First-principles data

At the r²SCAN level, ZrTa2Ga4 [I4/mmm, no. 139] shows a mean atomic volume of 16.9 Å³/atom.
According to r²SCAN, CsK2TlCl4 [P2/m, no. 10] has a mean atomic volume of 34.4 Å³/atom.
According to LAK, GaAlB2N4 [R3m, no. 160] (pressurized to 3 GPa) has a calculated band gap of 3.66 eV.
At the r²SCAN level, Mg2Lu3In [P-3m1] shows an electronic density of states near the Fermi level (within about 0.4 eV) of 0.683 states/eV per atom and a highest Γ-point phonon frequency of the simulation cell of 233.3 cm⁻¹.
According to TASK, Na2Ga2O2SSe [Pm, no. 6] has a hole effective mass m_h* harmonically averaged over directions of 0.708 m_e.
At the WC level, CdZn5S4Te2 [P3m1, no. 156] (remark: doubtful: the gap is so narrow that the bands may be inverted) shows an average electron effective mass of 0.11 m_e.
According to PET-OMat-S+D3(BJ) (machine-learned potential), RbCdSbBr3Cl3 [P1, no. 1] (remark: doubtful: it relaxed to a cell whose proportions differ from the given one's by over 8%) has an incompressibility of 9 GPa.
According to MACE-MPA-0 (machine-learned potential), Ni2Cu3 [R-3m, no. 166] has an E_f of 0.01 eV atom⁻¹.